{"compound": "(100) silicon with a 2×1 dimer reconstruction and every dimer atom singly F-terminated", "system": "etch step (*Si)2(*SiF)SiF + ClF(g) → (*Si)(*SiF)SiF2 + *SiCl (ClF breaking the Si-Si back bond), 1.18 nm² slab model", "method": "r²SCAN+rVV10", "remark": "not checked against measurements", "E_ads of the reactant (negative if bound) [eV]": -0.32, "product energy relative to the separated reactants [eV]": -4.05}
{"compound": "α-cristobalite SiO2(101) surface with a coverage of 4.9 F/nm²", "system": "etch step (*O)SiF3 + HF(g) → *OH + SiF4(g) (HF breaking the last Si-O back bond; once the site has reacted with 2 HF), 1.63 nm² slab model", "method": "HSE06-D3(BJ)//r²SCAN+rVV10 with a ωB97M-V cluster correction", "remark": "not checked against measurements", "E_ads of the reactant (negative if bound) [eV]": -0.35, "E_rxn (non-interacting products minus non-interacting reactants) [eV]": -0.04, "ΔE (separated reactants → adsorbed products) [eV]": -0.44, "E_des of the gaseous product [eV]": 0.40}